Computed values

With B2GP-PLYP-D3(BJ)//ωB97X-D3(BJ), we obtain for the gas-phase dissociative ionization e⁻ + VCl3(SMe) → VCl3 + SMe⁺ (rearranged) + 2 e⁻ (remark: not checked against measurements) a 0 K thermochemical limit for the reaction of 10.62 eV. With CCSD(T)//ωB97X-D3(BJ), we obtain for the gas-phase dissociative ionization e⁻ + Te(NH2)(OtBu) → Te(NH2)⁺ + OtBu + 2 e⁻ (remark: not checked against measurements; a ground state's spin is unsure) a 0 K thermochemical limit for the reaction of 10.64 eV. With CCSD(T)//ωB97X-D3(BJ), we obtain for the gas-phase dissociative electron attachment e⁻ + SeCl(NiPr2) → Se(NiPr2)⁻ + Cl (remark: not checked against measurements) a 0 K thermochemical limit for the reaction of 1.13 eV. With CCSD(T)//ωB97X-D3(BJ), we obtain for the gas-phase dissociative electron attachment e⁻ + InMe3(SMe2) → InMe2(SMe2) + CH3⁻ (remark: not checked against measurements) a 0 K thermochemical limit for the reaction of 2.76 eV. With PBE0-D3(BJ)//ωB97X-D3(BJ), we obtain for the gas-phase dissociative electron attachment e⁻ + YPhCl2 → YPhCl + Cl⁻ (remark: not checked against measurements) a 0 K thermochemical limit for the reaction of 1.77 eV. Calculations on the gas-phase ion-pair formation e⁻ + SbCl2(OiPr) → SbCl2⁻ + OiPr⁺ (rearranged) + e⁻ with r2SCAN-D4//ωB97X-D3(BJ) (remark: not checked against measurements; a ground state's spin is unsure) yield a 0 K thermochemical limit for the reaction of 6.98 eV. Calculations on the gas-phase EI fragmentation pathway SbH2(NiPr2) + e⁻ → SbH(NiPr2) + H⁺ + 2e⁻ with r2SCAN-D4//ωB97X-D3(BJ) (remark: not checked against measurements) yield a 0 K thermochemical limit for the reaction of 16.08 eV. With B2GP-PLYP-D3(BJ)//ωB97X-D3(BJ), we obtain for the gas-phase dissociative ionization e⁻ + MnCp(CO)(NH3) → MnCp(NH3) + CO⁺ + 2 e⁻ (remark: not checked against measurements; a ground state's spin is unsure; spin-contaminated) a 0 K thermochemical limit for the reaction of 14.66 eV.